According to scalar-relativistic Hartree-Fock, an isolated pair of neutral F and Ba atoms (lowest electronic state found, relative to the separate atoms) (remark: not checked against measurements) has a pair potential V(r) at r = 1.1 Å of 45.49 eV, a pair potential V(r) at r = 1.2 Å of 26.86 eV, a pair potential V(r) at r = 1.3 Å of 15.53 eV, a pair potential V(r) at r = 1.4 Å of 8.431 eV, a pair potential V(r) at r = 1.5 Å of 3.815 eV and a pair potential V(r) at r = 1.6 Å of 0.726 eV.

At the scalar-relativistic ωB97M-V level, an isolated pair of neutral Mn and Pb atoms (lowest electronic state found, relative to the separate atoms) (remark: not checked against measurements) shows a pair potential V(r) at r = 0.8 Å of 472.3 eV and a pair potential V(r) at r = 0.9 Å of 296.0 eV.

According to scalar-relativistic r2SCAN, an isolated pair of neutral Cu and Ga atoms (lowest electronic state found, relative to the separate atoms) (remark: not checked against measurements) has a pair potential V(r) at r = 2 Å of -1.915 eV.

According to scalar-relativistic CCSD(T), the isolated neutral N–In diatomic system (lowest state found, referenced to the free atoms) (remark: not checked against measurements) has a pair potential V(r) at r = 1 Å of 52.70 eV, a pair potential V(r) at r = 1.1 Å of 32.78 eV, a pair potential V(r) at r = 1.2 Å of 19.96 eV, a pair potential V(r) at r = 1.3 Å of 11.68 eV, a pair potential V(r) at r = 1.4 Å of 6.372 eV and a pair potential V(r) at r = 1.5 Å of 3.063 eV.